Q: What does r2SCAN meta-GGA give for V_O + S near the interface of a-HfO₂ on a-In₂O₃ (2.4 angstroms inside the In₂O₃ (amorphous) from interface 1) (remark: one site in one model; one charge is only metastable; includes a wider rearrangement of the stack; the same calculation in HSE06 missed its lab check)?
A: The defect level (+4/+3) above E_V of a-In₂O₃ is 2.31 eV.